First-principles data

crystal & system & method & remark & (0/-1) charge transition level above the VBM of 4H-SiC [eV] & (-1/-2) charge transition level above the VBM of 4H-SiC [eV] \\
\hline
a C vacancy near the interface of SiO2 on 4H-SiC(11-20) & 6.8 Å into the 4H-SiC from interface 2, at a site bonded to 4 Si & r²SCAN & one site in one model; a metastable level in HSE06; the same calculation in HSE06 missed its lab check & 2.35 & 2.35 \\